Calculated properties

Task: estimate the SOGGA result for TaVCu6Zn4 (space group I4/mmm) (at 10 GPa).
Answer: V/N 11.9 A^3/atom

Q: What does rigid-ion Morse (force field) give for Mg₅ZnO₆ (space group P-3m1)?
A: The V/N is 9.4 A^3/atom.

Q: What does HSE06 hybrid DFT give for TaNb₂Mo₃ (space group P2/m)?
A: The V/N is 16.5 A^3/atom.

Q: What does DFT (PBEsol) give for ordered Rb₀.₂₅K₀.₅Na₀.₂₅Cl (space group P2/m)?
A: The V/N is 29.7 A^3/atom.